First-principles data

* monoclinic GaAl₂B₂N₅ (No. 8): r²SCAN formation energy -1.03 eV/atom
* Zr3Au2In (P4/mmm): HSE formation energy -0.45 eV/atom
* MgLaAg2Cu2 (P-3m1): r2SCAN+D3(BJ) formation energy -0.11 eV/atom
* HfCdNAs (R-3m): PET-OMat-S (machine-learned potential) formation energy -0.78 eV/atom
* Cd6S2Te3Se (Cm): GGA-PBEsol formation energy -0.46 eV/atom
* RbBaSrO6Cl (R3m): r²SCAN formation energy -1.20 eV/atom
* hexagonal Ti₃GeN₂ (No. 194): MS-PBEl (remark: doubtful: it includes the strain energy of another functional's geometry) formation energy -1.35 eV/atom
* HfIn2Zn (I-4m2): HSE formation energy -0.07 eV/atom
* tetragonal Sc₂Ag₃ (No. 139): mBEEF formation energy -0.37 eV/atom
* rhombohedral LaPtPdIn (No. 160): PET-OMat-S (machine-learned potential) formation energy -0.86 eV/atom
* tetragonal Ga₂SbBi (No. 122): PET-MAD-S 1.6 (machine-learned potential) formation energy -0.13 eV/atom
* tetragonal ordered Cd₁.₅Zn₀.₅Au (No. 123): PET-OMAD-S (machine-learned potential) formation energy -0.11 eV/atom
* trigonal LaAuZnSb₂ (No. 156): AM05 formation energy -0.45 eV/atom
* monoclinic BaPbPtO₃ (No. 12): r²SCAN formation energy -1.52 eV/atom
* hexagonal SrAg₃Si₂ (No. 191): HSE (remark: doubtful: it includes the strain energy of another functional's geometry) formation energy 0.01 eV/atom
* CsKTe (P42/mmc): PBEsol+D3(BJ) formation energy -0.98 eV/atom
* tetragonal MgSc₂Ir (No. 123): SCAN+rVV10 formation energy -0.65 eV/atom
* HgCdSTe (P3m1): vdW-DF3-opt2 formation energy -0.30 eV/atom
* rhombohedral RbSnBr₃ (No. 167): GGA-PBEsol formation energy -1.31 eV/atom
* rhombohedral Hf₂PtNiGe₂ (No. 160): DFT-LDA formation energy -0.90 eV/atom
* tetragonal Ba₂Ag₂SeTeF₂ (No. 99): DFT-LDA (remark: doubtful: it includes the strain energy of another functional's geometry) formation energy -2.06 eV/atom
* AlGaTe3 (Cc): DFT-LDA (remark: doubtful: it includes the strain energy of another functional's geometry) formation energy -0.30 eV/atom
* Ta2Nb4AsP5 (Cm): vdW-DF3-opt2 (remark: doubtful: it includes the strain energy of another functional's geometry) formation energy -0.96 eV/atom
* cubic W₇Ir (No. 200): PET-MAD-S 1.6 (machine-learned potential) formation energy -0.01 eV/atom
* tetragonal Cs₂SrMnI₄Br₂ (No. 139): r²SCAN formation energy -1.81 eV/atom
* Ta4Rh4Ga2BiSb (I-4): PET-MAD-S 1.6 (machine-learned potential) formation energy -0.42 eV/atom
* V2In3 (C2/m): SevenNet-l3i5 (machine-learned potential) (remark: doubtful: it relaxed to a cell whose proportions differ from the given one's by over 8%) formation energy 0.16 eV/atom
* monoclinic ordered In₀.₅Ga₀.₅As (No. 8): SCAN+rVV10 formation energy -0.31 eV/atom
* Au2B (Pnnm): r²SCAN formation energy 0.51 eV/atom
* tetragonal Cd₃Cu (No. 123): HSE (remark: doubtful: it includes the strain energy of another functional's geometry) formation energy 0.03 eV/atom
* ZrSn3S4Se4 (P3m1): r2SCAN+D3(BJ) formation energy -0.77 eV/atom
* orthorhombic ordered Cs₀.₂₅Rb₀.₇₅HPo (No. 44): r2SCAN+SOC (remark: doubtful: it includes the strain energy of another functional's geometry) formation energy -0.57 eV/atom